compound	case	functional	remark	result
gaseous WS2	name: tungsten disulfide	CCSD(T)//ωB97X-D3(BJ)	not checked against measurements; a ground state's spin is unsure; spin-contaminated	vertical IE 8.04 eV
ZnCl2 adsorbed on bare β-Ga2O3(010)	coverage 0.73 per nm², intact	RPBE-D3//r2SCAN+rVV10	not checked against measurements; the surface is metastable, as it has a lower form; at best metastable, as a reacted form is lower in r2SCAN+rVV10	energy of adsorption, negative when adsorption is favorable -2.25 eV
HNMe2 adsorbed on hydroxylated monoclinic ZrO2(-111), with 4.5 bridging OH per nm²	molecularly adsorbed at 0.75 per nm²	r2SCAN+rVV10	not checked against measurements	energy of adsorption, negative when adsorption is favorable -1.37 eV
otherwise H-covered Si(110)	band of the Si-H stretch of SiH bonded to Ge and two Si (one mode per cell) at the reacting site after the step Cl* + H* → HCl(g) (at two bonded surface atoms (Si-Cl and Ge-H)), 1.3 nm² cell	rev-vdW-DF2	the product may have lower forms	harmonic frequency ω 2049 cm-1